Computed values

crystal  space group  system  theory  ionisation energy [eV]
Pb₄SSe₃(010)  #12  8.6 Å film  SCAN  4.81